Calculations on C1 Hf1 N1 Nb1 (11-20) in P3m1 (4.6 Å thick layer) with SevenNet-l3i5 (machine-learned potential) yield a surface energy of 2.61 J/m². With vdW-DF, we obtain for Hf1 N4 Zr3 (11-20) in P-6m2 (4.7 Å thick layer) (remark: doubtful: it includes the strain energy of another functional's geometry) a surface energy of 2.56 J/m².